* CsI2Br (cesium diiodobromide) (Pnma): r2SCAN+SOC spin splitting of the valence band 0.00 meV, k-linear spin-splitting coefficient of the valence band 0.00 eV Å, energy separation of the spin-split conduction bands 0.00 meV, spin-splitting strength α in the conduction band 0.00 eV Å
* BaHTe (R3m): r2SCAN+SOC spin splitting of the valence band 0.00 meV, energy separation of the spin-split conduction bands 0.00 meV, spin-splitting strength α in the conduction band 0.13 eV Å
* C4H6N4O8 (P-1): r2SCAN+SOC spin splitting of the valence band 0.00 meV, k-linear spin-splitting coefficient of the valence band 0.00 eV Å, energy separation of the spin-split conduction bands 0.00 meV, spin-splitting strength α in the conduction band 0.00 eV Å
* Ti3SnO8 (P2): r2SCAN+SOC spin splitting of the valence band 0.00 meV, energy separation of the spin-split conduction bands 0.00 meV
* C9H6Br2Cl2N4O2 (P-1): r2SCAN+SOC spin splitting of the valence band 0.00 meV, k-linear spin-splitting coefficient of the valence band 0.00 eV Å, energy separation of the spin-split conduction bands 0.00 meV, spin-splitting strength α in the conduction band 0.00 eV Å
* IrTe6Cl3 (R-3c): r2SCAN+SOC spin splitting of the valence band 0.00 meV, k-linear spin-splitting coefficient of the valence band 0.00 eV Å, energy separation of the spin-split conduction bands 0.00 meV, spin-splitting strength α in the conduction band 0.00 eV Å
* NaTlIn2Br8 (R32): r2SCAN+SOC spin splitting of the valence band 80 meV, k-linear spin-splitting coefficient of the valence band 0.36 eV Å, energy separation of the spin-split conduction bands 0.00 meV, spin-splitting strength α in the conduction band 0.06 eV Å
* Cd4Be3Si3O12Te (P-43n): r2SCAN+SOC spin splitting of the valence band 0.00 meV, energy separation of the spin-split conduction bands 0.00 meV
* RbK2NaH4 (Cmcm): r2SCAN+SOC spin splitting of the valence band 0.00 meV, k-linear spin-splitting coefficient of the valence band 0.00 eV Å, energy separation of the spin-split conduction bands 0.00 meV, spin-splitting strength α in the conduction band 0.00 eV Å
* spinel zinc cobaltite: r2SCAN+SOC spin splitting of the valence band 0.00 meV, k-linear spin-splitting coefficient of the valence band 0.00 eV Å, energy separation of the spin-split conduction bands 0.00 meV, spin-splitting strength α in the conduction band 0.00 eV Å
* LaHfTaO6 (P-31c): r2SCAN+SOC spin splitting of the valence band 0.00 meV, k-linear spin-splitting coefficient of the valence band 0.00 eV Å, energy separation of the spin-split conduction bands 0.00 meV, spin-splitting strength α in the conduction band 0.00 eV Å
* SrLaCuTeS2 (Cmcm): r2SCAN+SOC spin splitting of the valence band 0.00 meV, k-linear spin-splitting coefficient of the valence band 0.00 eV Å, energy separation of the spin-split conduction bands 0.00 meV, spin-splitting strength α in the conduction band 0.00 eV Å